Formula & Method & Remark & Result \\
\hline
amorphous Hf62Si38 oxide & r²SCAN+rVV10 & a learned potential made the glass; this method failed its lab check; its conductivities tend to be low & κAF(600 K) 0.799 W/mK \\
non-crystalline Sn-In-Ga-O (cation ratio Sn:In:Ga = 71:20:9) & r²SCAN+rVV10 & a learned potential made the glass; this method failed its lab check; its conductivities tend to be low & κAF(600 K) 0.942 W/mK \\
amorphous Si69Mg31 oxide & r²SCAN+rVV10 & a learned potential made the glass; this method failed its lab check; its conductivities tend to be low & κAF(100 K) 0.467 W/mK; κAF(150 K) 0.659 W/mK; κAF(200 K) 0.793 W/mK; κAF(250 K) 0.887 W/mK; κAF(400 K) 1.05 W/mK; κAF(500 K) 1.11 W/mK \\
non-crystalline Ga–Ge–Se (5 at.% Ga, 23 at.% Ge and 72 at.% Se) & r²SCAN+rVV10 & a learned potential made the glass; this method failed its lab check; its conductivities tend to be low & κAF(600 K) 0.145 W/mK \\
non-crystalline As–Se (9 at.% As and 91 at.% Se) & r²SCAN+rVV10 & a learned potential made the glass; this method failed its lab check; its conductivities tend to be low & κAF(600 K) 0.131 W/mK \\
non-crystalline HfYLaAlOx (Hf:Y:La:Al = 43:37:15:5) & r²SCAN+rVV10 & a learned potential made the glass; this method failed its lab check; its conductivities tend to be low & κAF(600 K) 0.918 W/mK \\
non-crystalline Ge–P–Se–S (21 at.% Ge, 6 at.% P, 65 at.% Se and 8 at.% S) & r²SCAN+rVV10 & a learned potential made the glass; this method failed its lab check; its conductivities tend to be low & κAF(100 K) 0.120 W/mK; κAF(150 K) 0.128 W/mK; κAF(200 K) 0.131 W/mK; κAF(250 K) 0.133 W/mK; κAF(400 K) 0.135 W/mK; κAF(500 K) 0.135 W/mK \\
non-crystalline Ge–As–Te–Se (8 at.% Ge, 28 at.% As, 40 at.% Te and 24 at.% Se) & r²SCAN+rVV10 & a learned potential made the glass; this method failed its lab check; its conductivities tend to be low & κAF(600 K) 0.130 W/mK \\
amorphous Al73Zr10Si9Li8 oxide & r²SCAN+rVV10 & a learned potential made the glass; this method failed its lab check; its conductivities tend to be low & κAF(600 K) 1.57 W/mK \\
non-crystalline Al-Si-O-N (cation ratio Al:Si = 50:50, N/(N+O) = 0.5) & r²SCAN+rVV10 & a learned potential made the glass; this method failed its lab check; its conductivities tend to be low & κAF(100 K) 0.516 W/mK; κAF(150 K) 0.820 W/mK; κAF(200 K) 1.05 W/mK; κAF(250 K) 1.22 W/mK; κAF(400 K) 1.52 W/mK; κAF(500 K) 1.62 W/mK \\
non-crystalline Ge–Te–Se (34 at.% Ge, 40 at.% Te and 26 at.% Se) & r²SCAN+rVV10 & a learned potential made the glass; this method failed its lab check; its conductivities tend to be low & κAF(600 K) 0.136 W/mK \\
non-crystalline zirconium silicon oxide (Si/(Zr+Si) = 0.3) & r²SCAN+rVV10 & a learned potential made the glass; this method failed its lab check; its conductivities tend to be low & κAF(600 K) 1.03 W/mK \\